DFT results

formula	symmetry	case	method	remark	dNN(Pb–N) at q = +1 [Å]	magnitude of the Pb displacement from its lattice site for defect charge +1 [Å]	dNN(Pb–N) at q = -1 [Å]	magnitude of the Pb displacement from its lattice site for defect charge -1 [Å]
YAl3N4	Cm	Pb on Y's site, an ordered alloy	r²SCAN	this charge state isn't settled	2.10	0.05	2.23	0.19